First-principles data

Calculations on tetragonal Cs2TeBr4I2 in I4/mmm with r2SCAN+rVV10 yield a mean electron effective mass of 0.34 m_e.
Calculations on monoclinic VNi2PO7 in Cm with PBEsol yield a mean electron effective mass of 2.33 m_e.